Simulation summary

crystal	symmetry	functional	remark	result
LiIrPb2O6 (lithium iridium lead oxide)	R3	MACE-MPA-0 (machine-learned potential)	doubtful: it relaxed to a cell whose proportions differ from the given one's by over 8%	G_Hill 26.07 GPa; E_Hill 65.26 GPa; c11 129.7 GPa; c12 61.23 GPa; c13 21.81 GPa; c33 33.31 GPa
PbGeAs2O8	C2/m	r2SCAN	-	G_Hill 48.00 GPa; E_Hill 118.9 GPa; Poisson's ratio νH in the Hill approximation 0.238; longitudinal sound speed in the polycrystalline material 4.914 km s⁻¹; transverse elastic wave velocity in the polycrystal 2.881 km s⁻¹
SnPbGe2 (tin lead germanide)	Cc	SevenNet-0 (machine-learned potential)	-	G_Hill 9.64 GPa; E_Hill 26.88 GPa; highest Γ-point phonon frequency of the simulation cell 192.4 cm⁻¹; energy relative to the Pmc21 ordering 8.235 meV/atom; Poisson's ratio νH in the Hill approximation 0.394; longitudinal sound speed in the polycrystalline material 3.001 km s⁻¹
Fe5Ni6Ge (iron nickel germanide)	C2/m	MACE-MPA-0 (machine-learned potential)	-	G_Hill 79.46 GPa; E_Hill 207.2 GPa; Poisson's ratio νH in the Hill approximation 0.303; longitudinal sound speed in the polycrystalline material 5.771 km s⁻¹; transverse elastic wave velocity in the polycrystal 3.066 km s⁻¹; Debye temperature (elastic) 451.6 K